Q: What does PBE give for rhombohedral Ga3InP4 (R3m) (+0.8% biaxial strain in the (11-20) plane)?
A: The mean electron mass is 0.10 electron masses.

Q: What does r2SCAN give for rhombohedral AgAsClCo (R3m)?
A: The mean electron mass is 0.50 electron masses.